r²SCAN ΔSCF on r²SCAN+rVV10 geometries run on amorphous SiO2 with 4.1 OH groups/nm², surface Si atom (bonded to 3 O, and to F of the adsorbate; level with the adsorbate-free surface's top heavy atom) beside adsorbed atomic F, adsorbate coverage of 0.69 per nm² (remark: its lab check passed, but had no case like this; one small patch, and a learned potential made the glass; the surface is metastable, as it has a lower form; a bond of the surface opens) finished: BE(Si 2p3/2) relative to E_vac of the surface prior to adsorption (single-line experimental calibration) = 109.56 eV, Si 2p3/2 core-level shift with respect to the substrate line = 0.70 eV, initial-state contribution to the Si 2p3/2 core-level shift relative to the substrate peak = 0.18 eV, final-state (screening) contribution to the Si 2p3/2 binding energy shift from the substrate line = 0.52 eV
r²SCAN ΔSCF on r²SCAN+rVV10 geometries run on bare (0001) surface of α-Al2O3, Si atom (bonded to 2 H and 2 N, and to O of the surface) of intact adsorbed SiH2(NMe2)2, adsorbate coverage of 0.73 per nm² (remark: its lab check passed, but had no case like this; partly dissociated, with a bond stretched by over 18%; a bond of the surface opens) finished: BE(Si 2p3/2) relative to E_vac of the surface prior to adsorption (single-line experimental calibration) = 106.57 eV
PBEsol ΔSCF on r²SCAN+rVV10 geometries run on clean (001)-oriented monoclinic HfO2 surface, Si atom (in F3Si; bonded to 3 F, and to O of the surface) of reacted SiF4 (split into F3Si (on Hf and O) and F (on Hf)), adsorbate coverage of 0.95 per nm² (remark: its lab check passed, but had no case like this; the surface is metastable, as it has a lower form; other products may be lower) finished: BE(Si 2p3/2) relative to E_vac of the surface prior to adsorption (single-line experimental calibration) = 110.03 eV
PBEsol ΔSCF on r²SCAN+rVV10 geometries run on NH2- and NH-covered beta-phase Si3N4(0001) (6.0 and 6.0 per nm², respectively), Si atom (in Cl4H3N2Si2; bonded to N, Cl and Si, and to N of the surface) of the adsorbed product of the step N-Si(SiCl3)Cl2* + N2H4 → N-Si(SiCl3)Cl(NHNH2)* + HCl (earlier: Si2Cl6 binds at N-H and loses Cl as HCl; SiCl3 = trichlorosilyl), adsorbate coverage of 0.67 per nm² (remark: its lab check passed, but had no case like this; the product may have lower forms) finished: BE(Si 2p3/2) relative to E_vac of the surface prior to adsorption (single-line experimental calibration) = 105.88 eV, Si 2p3/2 core-level shift with respect to the substrate line = 1.33 eV
HSE06 ΔSCF on r²SCAN+rVV10 geometries run on clean Si(111)(2×2), adatom–rest-atom model, surface Si atom (bonded to 3 Si, and to Cl of the adsorbate; 1.2 Å below the adsorbate-free surface's top heavy atom) beside reacted MoO2Cl2 (split into ClMoO2 (on Si) and Cl (on Si)), adsorbate coverage of 0.65 per nm² (remark: its lab check passed, but had no case like this; the real surface's full reconstruction is left out; other products may be lower; less sure, as electrons probably drifted into a level that the hole pulls down) finished: BE(Si 2p3/2) relative to E_vac of the surface prior to adsorption (single-line experimental calibration) = 104.92 eV, Si 2p3/2 core-level shift with respect to the substrate line = 0.81 eV
PBEsol ΔSCF on r²SCAN+rVV10 geometries run on adsorbate-free CoSi2(111) cut to expose an intact Si-Co-Si sandwich layer, surface Si atom (bonded to 3 Co and 3 Si, and to Cl of the adsorbate; 0.1 Å below the adsorbate-free surface's top heavy atom; one of 3 alike) beside reacted SnCl4 (split into Cl2Sn (on Co and Si) and 2 × Cl (on Co and Si)), adsorbate coverage of 0.91 per nm² (remark: its lab check passed, but had no case like this; other products may be lower) finished: Si 2p3/2 core-level binding energy (CLBE, Fermi-level reference, aligned to one measured peak) = 99.83 eV, Si 2p3/2 core-level shift with respect to the substrate line = 0.25 eV
PBEsol ΔSCF on r²SCAN+rVV10 geometries run on bare Si0.5Ge0.5(100) slab with surface dimers buckled in a p(2 × 2) pattern, surface Si atom (bonded to 3 Ge, and to Cl of the adsorbate; 0.5 Å below the adsorbate-free surface's top heavy atom) beside reacted BCl3 (split into BCl2 (on Ge) and Cl (on Si)), adsorbate coverage of 0.82 per nm² (remark: its lab check passed, but had no case like this; one random arrangement of the alloy; other products may be lower) finished: BE(Si 2p3/2) relative to E_vac of the surface prior to adsorption (single-line experimental calibration) = 105.02 eV, Si 2p3/2 core-level shift with respect to the substrate line = 0.73 eV
r²SCAN ΔSCF on r²SCAN+rVV10 geometries run on clean 4H-SiC (11-20), surface Si atom (bonded to 3 C, and to O of the adsorbate; level with the adsorbate-free surface's top heavy atom) beside reacted MeOH (split into CH3O (on Si) and H (on C)), adsorbate coverage of 0.93 per nm² (remark: other products may be lower) finished: BE(Si 2p3/2) relative to E_vac of the surface prior to adsorption (single-line experimental calibration) = 105.36 eV, Si 2p3/2 core-level shift with respect to the substrate line = -0.18 eV, initial-state contribution to the Si 2p3/2 core-level shift relative to the substrate peak = -0.54 eV, final-state (screening) contribution to the Si 2p3/2 binding energy shift from the substrate line = 0.36 eV